Simulation summary

r²SCAN+U+V run on MgCr2Se4 (Fd-3m), element: Cr finished: mean Hubbard parameter U from r2SCAN linear-response calculations = 5.84 eV, r2SCAN linear-response inter-site V averaged over the ligands = 0.38 eV